{"formula": "Y₂La₂GePTe₂", "sg": "Cmmm", "case": "superlattice with a 1 + 1 repeat", "xc": "r2SCAN meta-GGA", "average distance from Y to its 6 nearest neighbors [angstrom]": 3.091}